First-principles data

compound & space group & system & theory & calculated minimum direct energy gap [eV] \\
\hline
wolframite-type VInO$_{4}$ & P2/c, monoclinic & (100) biaxial strain, ε$_{∥}$ = +1.5%, ε$_{⊥}$ = 0 & r2SCAN & 1.910 \\
WY$_{6}$O$_{12}$ & R$\bar{3}$, rhombohedral & under biaxial strain of -1.5% in the (11$\bar{2}$0) plane & HSE06 & 4.573 \\
ZnMg$_{2}$O$_{3}$ & Cc, monoclinic & - & HSE06 & 4.160 \\
PH$_{2}$F$_{3}$ & Cmcm, orthorhombic & - & RS-DDH & 11.77 \\
Cu$_{2}$TeI$_{6}$ & R$\bar{3}$, rhombohedral & - & HSE06+D3 & 2.127 \\
PbSe$_{2}$ & I4/mcm, tetragonal & - & LC-ωPBE & 5.034 \\
TiCsO$_{6}$I & P312, trigonal & (0001) biaxial strain, ε$_{∥}$ = -3%, ε$_{⊥}$ = 0 & PBEsol0 & 4.712 \\
NaO & P$\bar{6}$m2, hexagonal & - & SCAN & 2.422 \\
Tl$_{2}$ZnSiP$_{4}$ & I$\bar{4}$2m, tetragonal & - & HSE06 & 1.246 \\
K2BaTa2O7 & I4/mmm & on the lattice of K2SrTa2O7 & r2SCAN+D3(BJ) & 2.937 \\
Hf$_{2}$SrBa$_{2}$O$_{7}$ & I4/mmm, tetragonal & - & MS2 & 4.057 \\
Hg$_{3}$Pb$_{2}$Te$_{5}$ & I$\bar{4}$m2, tetragonal & - & r2SCAN0 & 1.696 \\